| formula | space group | system | method | remark | result |
|---|---|---|---|---|---|
| gas-phase dissociation Cr(CO)4(SMe2) → Cr(CO)3(SMe2) + CO | - | - | ωB97M-V//ωB97X-D3(BJ) | not checked against measurements | ΔE_diss(0 K) 1.58 eV |
| Zn adatom on Rh(111) | - | - | RPBE | the same calculation in r2SCAN+rVV10 missed its lab check on barriers | lowest hopping diffusion barrier 0.084 eV |
| monoclinic HfO2 | P21/c | C on O's site next to Ta on Hf's site, charge 0, spin 1/2, on the O site with 4 Hf at a mean 2.20 Å, about C1 symmetry, nucleus: Ta with 6 O at 1.96 to 2.26 Å and 1 C at 2.03 Å, part of the defect, 2.03 Å from the atom with the most spin | DD-PBE0 on HSE06 geometries | this charge is never the stable one | site spin magnetisation (Voronoi-cell integration) -0.008 electrons |
| C_O with added H near the a-HfO2/a-InGa3Zn2O8 interface | - | 6.8 Å from interface 2 on the amorphous InGa3Zn2O8 side | HISS | one site in one model; a metastable level in HSE06; includes a wider rearrangement of the stack; an unsure charge correction; the same calculation in HSE06 missed its lab check | Fermi level above the amorphous InGa3Zn2O8 VBM at which charge states +4 and +3 have equal formation energy 2.23 eV |
| bare Ta(110) slab | - | surface Ta atom (bonded to H and 10 Ta, and to B of the adsorbate; 0.1 Å above the adsorbate-free surface's top heavy atom; one of 3 alike) beside the adsorbed product of the step BH3 → BH2* + H*, θ = 0.81 nm⁻² | PBEsol ΔSCF on r2SCAN+rVV10 geometries | its lab check passed, but had no case like this; the product may have lower forms | Ta 4f7/2 core-level binding energy (CLBE, Fermi-level reference, aligned to one measured peak) 21.90 eV; Ta 4f7/2 core-level shift with respect to the substrate line 0.33 eV |
| Si3H8 surface species on the silicon termination of C54-TiSi2(111) with CH3 preadsorbed at an areal density of 10.3 nm⁻² | - | 1.36 nm² of surface per periodic cell | rev-vdW-DF2 | the surface itself rearranges; it may split as it lands; the layer has a lower arrangement that the search missed; may include a further rebuilding of the surface | adsorbate net charge from Bader charge analysis 0.00 e; ΔWF on adsorption -0.01 eV; maximum harmonic vibrational wavenumber of the adsorbate 2164 cm^-1 |
| ZnTe (F-43m) with Cu on 3.12% of the Zn sites (5.6×10²⁰ cm⁻³) | - | periodic array of neutral dopants, at the undoped r2SCAN+rVV10 lattice, no spin-orbit coupling | TASK on r2SCAN geometries | not checked against measurements | doping-induced valence-band-edge shift ΔEv for the lowest split component (minority spin) -0.463 eV; spectral weight of the lowest minority-spin level formed by the splitting of the top of the valence band 17 %; doping-induced shift of the second-lowest level of the split valence band edge (minority spin) 0.176 eV; spectral weight of the second-lowest-energy component of the split valence band maximum in the minority-spin channel 82 % |
| product complex of the gas-phase ligand exchange Ru(C2H5)Cp(CO)2 + BCl3 → RuCpCl(CO)2 + BCl2CH2CH3 | - | multiplicity: singlet | ωB97M-V//ωB97X-D3(BJ) | not checked against measurements | ΔH_298 with respect to the isolated reactants -72.1 kJ/mol |
| adsorbate-free Mo(110) surface | - | ordered monolayer of the thiol C11H25NS (R-SH → RS* + ½ H2, R = 11-aminoundecyl) | BEEF-vdW on rev-vdW-DF2 geometries | not checked against measurements; a small difference, which magnifies errors | ΔE per added molecule (3.58 → 4.09 molecules/nm², ΔE < 0 favorable) -2.4 eV; ΔE per added molecule (4.09 → 4.77 molecules/nm², ΔE < 0 favorable) -2.4 eV |
| β-Si3N4(0001) with NH2 and NH coverages of 6.0 and 6.0 nm⁻² | - | band of the rock of CH3 bonded to N (the higher in wavenumber of 2 such; 3 modes per cell) at the reacting site after the step N-H* + Hf(NMe2)4 → N-Hf(NMe2)3* + HNMe2, cell covering 1.5 square nanometres | r2SCAN+rVV10 | not checked against measurements; the product may have lower forms | per-cell infrared absorption intensity for light polarized normal to the surface 14 km/mol |
| interstitial H in amorphous In-Si-Zn oxide (In:Si:Zn = 3:1:2) | - | mean over samples | HSE06 (relaxed in HSE06) | a learned potential made the glass; the activation energy is too high, to judge by measurements on In-Ga-Zn oxides | effective long-range hopping barrier with the deepest site as energy zero, charge +1 1.24 eV |
| amorphous In-Zn-O with In:Zn = 1:5 | - | O atom (bonded to 2 In and 2 Zn at 1.96 to 2.35 Å), melt-quench model no. 6, without defects | HSE06 on r2SCAN geometries | such values missed their lab check; a learned potential made the glass | oxygen-17 quadrupolar coupling C_Q -2.63 MHz |
| argutite (germanium dioxide) | - | Ba_Ge defect, Δμi = 0 for all elements, relative to the elemental phases | rev-vdW-DF2 with HSE06 band edges | not checked against measurements | midgap formation energy 7.42 eV; favoured charge state with the Fermi energy at the middle of the band gap -1 e |
| clean AlN(10-10) surface | - | etch step CF3I(g) → CF2 (on 1 Al) + F (on 1 Al) + I (on 1 Al), where the CF2 is held only through its F, with no bond from its C to the surface (CF3I breaking its C-I bond), computational cell spanning 0.93 nm² in the surface plane | HSE06-D3(BJ)//r2SCAN+rVV10 | not checked against measurements | intrinsic activation barrier (referenced to the adsorbed reactants) 1.22 eV; ΔETS vs. isolated reactants -0.03 eV |
| antiferrodistortive strontium titanate | - | Co_Ti defect, charge -2, spin 3/2, about Ci symmetry, nucleus: Ti with 6 O at 1.81 to 2.05 Å, 3.86 Å from the atom with the most spin, mean of 4 alike | HSE06 | some of the distortion may be the host's own | site spin magnetisation (Voronoi-cell integration) 0.009 electrons; s-projected spin magnetization within the atom's PAW sphere 0.001 electrons; p-orbital spin population in the atom's PAW sphere 0.001 electrons; d-projected spin magnetization within the atom's PAW sphere 0.010 electrons |
| zincblende silicon carbide | - | Ti_C defect, q = +1, S = 1/2, Ti displaced into an interstitial-vacancy-like configuration, defect density 1e20 cm⁻³, without electron-phonon scattering | PBEsol (partly with r2SCAN force constants) + T-matrix and Boltzmann transport | the same calculation in r2SCAN missed its lab check on dopants that give free carriers; the defect's scattering is probably a little low; leaves out scattering by the defect's spin or reorientation; may not be converged in the phonon mesh; from a small supercell, whose images affect the defect strongly; sensitive to a small gap between the defect's levels | lattice thermal conductivity (LTC) at T = 200 K 253 W/m·K; lattice thermal conductivity (LTC) at T = 400 K 134 W/m·K; lattice thermal conductivity (LTC) at T = 600 K 96.3 W/m·K |
| silicon monovacancy near the interface of Si2N2O with the (001) face of silicon | - | 9.0 Å into the Si from interface 2, Si coordination 4 | HSE06 | one site in one model; a nearby site is lower; a lower state of another sort isn't counted; a broken-symmetry spin state; this method missed its lab check | thermodynamic charge-state transition energy (+1/0) from the top of the silicon valence band 0.10 eV; separation of the Si conduction-band bottom from the +1/0 charge-state transition level, E_CBM − ε 1.02 eV; Fermi level above the amorphous Si2N2O VBM at which charge states +1 and 0 have equal formation energy 1.91 eV; trap depth below the conduction band of amorphous Si2N2O, +1/0 transition 3.09 eV |
| Ru/o-ZrO2/Ru stack in short circuit ((111)-oriented Pca2_1 film, (0001)-oriented metal) | - | 6 cation planes thick, hcp Ru strained to fit the film, abrupt single-domain model, polarization counted from cubic fluorite, with 1/2 O removed for each outermost cation at its top interface, polarized toward the top interface | TASK on r2SCAN+rVV10 geometries | not checked against measurements | electron barrier shift ΔΦe at the upper interface (nonstoichiometric minus stoichiometric) -0.47 eV |
| amorphous In2O3 | - | O atom (bonded to 4 In; 3.17 Å from the defect) at interstitial H (charge -1; as H on metal; nearest metals In at 1.9 Å, In at 2.7 Å, In at 2.9 Å, In at 3.1 Å and In at 3.2 Å) | r²SCAN | such values missed their lab check; a learned potential made the glass; usually not the lowest form at this charge | oxygen-17 quadrupolar coupling C_Q -1.92 MHz; electric-field-gradient (EFG) asymmetry η 0.26 |
| loss of one H atom from adsorbed CH3CH2I to the Ir(111) surface, leaving CH2CH2I* and H*, at a CH2CHCH2 precoverage of 2.9 per nm² | - | 1.03 nm² of surface per periodic cell | r2SCAN+rVV10//rev-vdW-DF2 | the same calculation in rev-vdW-DF2 missed its lab check on clean surfaces' barriers; the layer rearranges into a higher form than its reference, and a lower one may exist; any barrier to entering the layer is left out; further bonds break past the saddle | Ea,app (from the gas-phase reactant) -0.62 eV |
| gaseous Ge(NMe2)2 | - | name: bis(dimethylamido)germanium | G0W0@ωB97X-D3(BJ)//ωB97X-D3(BJ) | - | IE of occupied level 7, numbered from the top with degenerate levels merged 14.7 eV; IE of occupied level 8, numbered from the top with degenerate levels merged 15.2 eV; IE of occupied level 9, numbered from the top with degenerate levels merged 15.4 eV; IE of occupied level 10, numbered from the top with degenerate levels merged 15.7 eV; IE of occupied level 11, numbered from the top with degenerate levels merged 17.1 eV; IE of occupied level 12, numbered from the top with degenerate levels merged 19.9 eV |
| amorphous In-Zn oxide (In:Zn = 1:1) | - | O atom (bonded to 2 In and 2 Zn; 3.58 Å from the defect) at interstitial H (charge -1; as H on metal; nearest metals Zn at 1.6 Å, In at 2.0 Å, Zn at 2.4 Å, Zn at 2.7 Å and Zn at 3.1 Å) | LAK on r2SCAN geometries | such values missed their lab check; a learned potential made the glass; usually not the lowest form at this charge; includes a lasting rearrangement of the glass; the sign means little, as η is near 1 | oxygen-17 quadrupolar coupling C_Q -2.42 MHz |
| amorphous In-Zn oxide (In:Zn = 1:2) | - | O atom (bonded to 2 In and 2 Zn at 1.94 to 2.24 Å), defect-free, quenched sample 5 | r²SCAN | such values missed their lab check; a learned potential made the glass | oxygen-17 quadrupolar coupling C_Q 1.78 MHz; electric-field-gradient (EFG) asymmetry η 0.67 |
| Ta(CH3)(NH) adsorbed on N-terminated ε-TaN(10-11) | - | - | RPBE//rev-vdW-DF2 | the same calculation in rev-vdW-DF2 missed its lab check | formation energy (reference phases: Ta(s), CH4(g), NH3(g), H2(g)) -0.44 eV |